{"compound": "gaseous (diethylamino)trimethylsilane (SiMe3(NEt2))", "system": "C atom (bonded to 2 H, N and C; one of 2 alike), isolated molecule", "method": "r²SCAN on r²SCAN+rVV10 geometries", "ground-state Bader charge of C [e]": 0.43, "q_Bader(C) with the core hole (hole charge included) [e]": -0.71, "difference between the highest and lowest initial-state C 1s shifts of like atoms [eV]": 0.06}
{"compound": "Si", "system": "substitutional S, net spin 0 μB at charge +2 and 1 μB at charge +1", "method": "HISS", "remark": "such values missed their lab check", "energy released on relaxing charge state +2 from the equilibrium geometry of charge state +1 to its own [eV]": 0.03, "dimensionless Huang–Rhys coupling constant S for the defect relaxing in charge state +2 from its charge +1 geometry": 0.78, "energy of the effective phonon mode at charge +2, 1D configuration coordinate for the +2/+1 transition [meV]": 38, "energy released on relaxing charge state +1 from the equilibrium geometry of charge state +2 to its own [eV]": 0.03, "dimensionless Huang–Rhys coupling constant S for the defect relaxing in charge state +1 from its charge +2 geometry": 0.78, "energy of the effective phonon mode at charge +1, 1D configuration coordinate for the +2/+1 transition [meV]": 38}
{"compound": "ordered Hf₀.₅Zr₀.₅O₂", "space_group": "Pc", "system": "Al at the Hf position, polar orthorhombic phase, Hf and Zr in alternate (001) planes, charge 0, spin 1/2, about C1 symmetry, nucleus: O with 1 Al at 1.97 Å, 1 Zr at 2.40 Å and 1 Hf at 2.44 Å, with the most spin", "method": "r²SCAN on HSE06 geometries", "remark": "a lower, rearranged state exists; in a test radical the isotropic part was over 25% off the all-electron value", "a_iso(¹⁷O) [MHz]": -93.8, "¹⁷O anisotropic HFCC A_aniso (A∥ = A_iso + 2A_aniso) [MHz]": -113}
{"compound": "HF₂⁻ attack on a Si(OH)F₂-OSiH₃ cluster representing SiO₂ with Si–O bond rupture in aqueous medium", "system": "4 further explicit waters, etchant at 1 mol/L, associative path", "method": "LC-ωPBE-D3(BJ)/SMD//B3LYP-D4", "remark": "this method missed its lab check", "Gibbs free energy of association of the separated reactants into the reactant complex at 25 °C [kJ/mol]": 20.6, "free energy of activation from the separated reactants to the first transition state at 25 °C (Si–F bond formation with 2 hydrogen transfers) [kJ/mol]": 30.1, "free-energy difference at 25 °C (first intermediate, an adduct, minus separated reactants) [kJ/mol]": -3.6, "Gibbs energy change from the separated reactants to transition state 2 (formation of the Si–F bond accompanied by hydrogen transfer) at 25 °C [kJ/mol]": 29.0, "Gibbs free energy of the second intermediate (adduct) relative to the separated reactants at 25 °C [kJ/mol]": 10.7, "Gibbs energy of the third reaction intermediate (adduct) minus the summed Gibbs energies of the individual reactants at 25 °C [kJ/mol]": 2.5}
{"compound": "AlN", "space_group": "P63mc", "system": "slip by 1/3[-12-10] on (10-10), between atomic planes 1.78 Å apart, under 2% compressive biaxial strain in the plane", "method": "r2SCAN", "remark": "not checked against measurements", "γus (normal relaxation only) [mJ/m²]": 2466, "fractional slip displacement at the energy maximum, relaxed only along the plane normal": 0.5, "τ_max (relaxed only along the normal) [GPa]": 25.82}
{"compound": "perovskite phase of BaSnO₃", "system": "(111) film at 0% biaxial strain, space group R-3c", "method": "PBEsol", "remark": "not checked against measurements; its symmetry isn't settled", "wavenumber of the lowest-lying optic mode at the Brillouin-zone centre (20-atom cell, no LO–TO splitting) [cm⁻¹]": 18, "frequency of the highest zone-center optical mode (20 atoms per cell, no LO/TO splitting) [cm⁻¹]": 736}
{"compound": "amorphous InGaZnO4 of low density (5.53 g/cm³)", "system": "Ga atom (bonded to 4 O at 1.83 to 1.90 Å) (the 2nd highest in coupling of 4 such), defect-free, quenched sample 2", "method": "r2SCAN", "remark": "such values missed their lab check; a learned potential made the glass", "C_Q (e²qQ/h) of ⁷¹Ga [MHz]": 19.9, "ηQ": 0.14}
{"compound": "wurtzite Zn0.67Mg0.33O with Li on 8.33% of the cation sites and compensating vacancies on 4.17% of the O sites", "system": "stress-free, one quasi-random Zn28Mg16Li4O46 cell, single domain", "method": "HSE06", "remark": "the same calculation in r2SCAN+rVV10 missed its lab check", "d33 [pm/V]": 14.3, "d31 [pm/V]": -6.2, "d15 [pm/V]": -9.1, "clamped-film piezoelectric coefficient d33,f along c [pm/V]": 7.98}
{"compound": "baddeleyite-type TiO2 with 3 Zr for Ti in 8 formula units", "system": "one quasi-random cell, stress-free, space group P1", "method": "r²SCAN+rVV10", "remark": "not checked against measurements; the baddeleyite-type cell's phonons weren't tested", "shortest cell length [angstrom]": 4.937, "length of the second-longest cell vector [angstrom]": 4.974, "largest lattice constant [angstrom]": 5.206, "volume per f.u. [Å^3]": 31.60, "maximum deviation of the atoms from their ideal crystallographic positions [angstrom]": 0.37}
{"compound": "the gas-phase dissociative electron attachment e⁻ + RuO3F → RuO3 + F⁻", "method": "ωB97M-V//ωB97X-D3(BJ)", "remark": "not checked against measurements", "Eth (thermochemical, 0 K) [eV]": -0.48}
{"compound": "AlCu", "space_group": "C2/m", "system": "Al vacancy defect, cell with β = 125°", "method": "PBEsol", "remark": "the same calculation in r2SCAN missed its lab check on diffusion in compounds; its lowest form is Cu vacancy plus Cu on Al's site; the path runs obliquely to this direction", "migration energy along the c axis [eV]": 1.13, "c-axis diffusion activation energy Q, E_f + Em, stoichiometric composition at 300 °C [eV]": 1.92, "activation energy for c-axis migration, measured from the lowest-lying metastable configuration on the path [eV]": 0.90}
{"compound": "TaAs", "space_group": "I4₁md", "system": "freestanding 0.62-nm-diameter nanowire oriented along the [100] direction, 6 atoms per repeat, as Ta3As3, 300 K, current along the wire", "method": "RPBE on rescaled r²SCAN geometries", "remark": "not checked against measurements", "G_ball (ΔEF = -0.2 eV) [G₀]": 4.99, "G_ball (ΔEF = -0.1 eV) [G₀]": 4.99, "G_ball (ΔEF = +0.1 eV) [G₀]": 4.97, "G_ball (ΔEF = +0.2 eV) [G₀]": 4.42}
{"compound": "amorphous oxide of In and Zn in the atomic ratio 1:2", "system": "In atom (bonded to 5 O at 2.09 to 2.24 Å), defect-free, quenched sample 1", "method": "r2SCAN", "remark": "such values missed their lab check, which had only other elements; a learned potential made the glass", "¹¹⁵In quadrupolar coupling constant C_Q [MHz]": 218, "ηQ": 0.61}
{"compound": "gas-phase electron-impact dissociative ionization e + TeS₂ → TeS⁺ + S + 2e", "method": "ωB97M-V//ωB97X-D3(BJ)", "remark": "not checked against measurements", "Eth (thermochemical, 0 K) [eV]": 11.11}
{"compound": "ZnPdY", "space_group": "Pnma", "system": "r2SCAN structure, axes b < a < c", "method": "PBEsol + Boltzmann transport with a constant mean free path", "remark": "the same calculation in r2SCAN missed its lab check; so anisotropic that a polycrystal's value can lie far from the mean", "295 K ordinary Hall coeff. (low field, B along a, − for electrons, + for holes) [×10⁻¹⁰ m³/C]": 1.71, "ordinary Hall coefficient for B ∥ b and ωcτ ≪ 1 at 295 K (RH < 0 for electrons) [×10⁻¹⁰ m³/C]": 1.52, "low-field ordinary Hall coefficient RH at 295 K for B ∥ c [×10⁻¹⁰ m³/C]": 2.25, "ordinary ⟨RH⟩ (295 K, B → 0, orientation average) [×10⁻¹⁰ m³/C]": 1.83}
{"compound": "reactant-side complex (gas-phase ligand exchange, ScCl₃ + Si₂H₆ → ScHCl₂ + SiH₃SiH₂Cl)", "system": "singlet", "method": "ωB97X-D3(BJ)", "r(Sc–Cl) of the scissile bond [angstrom]": 2.29, "Sc–Cl Mayer BO (bond cleaved in the reaction)": 1.04, "r(Si–H) of the scissile bond [angstrom]": 1.52, "Si–H Mayer BO (bond cleaved in the reaction)": 0.69, "scandium–hydrogen distance for the bond that the reaction forms [angstrom]": 2.05, "scandium-hydrogen bond order from Mayer analysis for the bond that the reaction forms": 0.25}
{"compound": "initially clean Al(111) after adsorption of 21.8 F atoms per nm²", "system": "0.83 nm² cell", "method": "r²SCAN+rVV10", "remark": "a rebuilt layer, which a real surface needn't reach; from a provisional projection", "mean Al–Al back-bond ICOHP before modification (intact bonds, lifted surface Al bonded to 4 added F) [eV]": -2.22, "mean ICOHP of unbroken backbonds to Al after surface modification (lifted surface Al bound to 4 of the added F atoms) [eV]": -2.11}
{"compound": "perovskite cell of 4 SrTiO₃ units with 1 of its titanium atoms replaced by zirconium", "system": "(001) film at 0% biaxial strain, space group P1, pseudocubic axes a ≤ b", "method": "LDA", "remark": "not checked against measurements; for one orientation of the dopants; its symmetry isn't settled; omits the quantum motion that keeps real SrTiO3 non-polar; includes local shifts around the defects", "average polar displacement of Ti along a [angstrom]": 0.050, "average Ti polar off-centering along b [angstrom]": 0.046, "polar displacement parallel to c averaged over titanium sites [angstrom]": 0.075}
{"compound": "gas-phase electron-impact dissociative ionization e + WO₂I → WO₂⁺ + I + 2e", "method": "ωB97M-V//ωB97X-D3(BJ)", "remark": "not checked against measurements", "Eth (thermochemical, 0 K) [eV]": 12.17}
{"compound": "single Cu adatom on Ru(0001) with 0.25 ML Cr substituted into the top layer", "method": "transition-state theory on RPBE with PBEsol's prefactor", "remark": "not checked against measurements; the added element's arrangement is assumed", "single-path hopping rate in the most favourable direction at 25 °C [s⁻¹]": 2.4e+09, "single-path hopping rate in the most favourable direction at 100 °C [s⁻¹]": 9.1e+09, "single-path hopping rate in the most favourable direction at 250 °C [s⁻¹]": 4.3e+10}
{"compound": "amorphous In2O3", "system": "O atom (bonded to 4 In at 2.08 to 2.59 Å), defect-free, quenched sample 3", "method": "HSE06 on r²SCAN geometries", "remark": "such values missed their lab check; a learned potential made the glass", "¹⁷O quadrupolar coupling constant C_Q [MHz]": -3.44}
{"compound": "the gas-phase reaction Al(CH3CH(CH2)CH3)2(MeCp) → Al(CH3CH(CH2)CH3)(MeCp)(CH3) + CH3CHCH2", "method": "r²SCAN+rVV10//PBE0-D3(BJ)", "remark": "not checked against measurements", "heat of reaction, ΔH, at 298 K [kJ/mol]": 83.7}
{"compound": "NiAl(110) with a terrace F coverage of 4.3 nm⁻²", "system": "etch step *AlF2 + *F → AlF3(g) (the Al is an adatom, and takes F from the terrace), 0.92 nm² cell", "method": "r²SCAN+rVV10", "remark": "not checked against measurements", "reaction energy including product desorption [eV]": 1.44, "reaction energy to the adsorbed products, before desorption [eV]": -0.75, "product desorption energy [eV]": 2.19, "E(adsorbed product, lowest form found) − E(reactant state) [eV]": -0.82, "desorption energy of the gaseous product from its lowest adsorbed form found [eV]": 2.26}
{"compound": "amorphous Ga-Zn oxide (Ga:Zn = 5:1)", "system": "Ga atom (bonded to 4 O; 3.91 Å from the defect) at an O vacancy holding one H (charge -1; as H on metal; the missing O was bonded to 3 Ga; nearest metals Ga at 1.5 Å, Ga at 1.7 Å, Ga at 2.1 Å, Ga at 3.2 Å and Ga at 3.4 Å)", "method": "HSE06 on r²SCAN geometries", "remark": "such values missed their lab check; a learned potential made the glass; metals trap two of the electrons, and in HSE06 such forms are almost never as stable as charge +1", "C_Q (e²qQ/h) of ⁷¹Ga [MHz]": -6.9}